{"compound": "tetragonal PbSnF4", "space_group": "P4/nmm", "method": "PBE", "average volume per atom [Å³ per atom]": 18.1}
{"compound": "RuPSe", "space_group": "P21/c", "method": "r2SCAN", "average volume per atom [Å³ per atom]": 16.4}
{"compound": "YNi3BeB", "space_group": "P6/mmm", "method": "r2SCAN", "average volume per atom [Å³ per atom]": 11.7}
{"compound": "La2Be2O5", "space_group": "C2/c", "method": "HSE06", "average volume per atom [Å³ per atom]": 11.3}